Computed values

According to rev-vdW-DF2//r2SCAN+rVV10, NH2 adsorbed on amorphous SiO2 with 2.1 OSiMe3 and 2.1 OH per nm² (coverage 0.69 per nm², intact) (remark: not checked against measurements; distant slab atoms move, so it may depend on the cell's size; one small patch, and a learned potential made the glass; the surface is metastable, as it has a lower form; at best metastable, as a reacted form is lower in r2SCAN+rVV10) has an energy of adsorption, negative when adsorption is favorable of -0.58 eV.